r2SCAN gives MnPtRhPd6 [Cm, #8] (remark: not the ground state) an average nearest-neighbor distance around Rh (CN = 12) of 2.745 Å and an average nearest-neighbor distance around Pt (CN = 12) of 2.757 Å.